First-principles data

crystal, symmetry, theory, remark, mixing energy relative to ScGa and ScAl in the Cmcm structure [meV/atom]
Sc2AlGa, Amm2, DFT-r2SCAN, doubtful: the cell and its end members may not have kept one structure, 14.45